DFT results

r²SCAN+rVV10 gives an N atom (bonded to 2 C and Al; accepting an H bond from O; one of 3 alike) of intact adsorbed Al(NMe2)3 on hydroxylated α-Al2O3(0001) surface with 15.3 bridging OH groups per nm² (surface coverage 0.73 nm⁻²) a minimum N–C bond length of 1.45 Å, a longest N–C bond length of 1.46 Å, a r(N-Al) of 1.85 Å, a H···acceptor distance of the hydrogen bond accepted from O of 1.70 Å and a vertical offset Δz from the highest non-H atom of the pre-adsorption surface of 2.5 Å.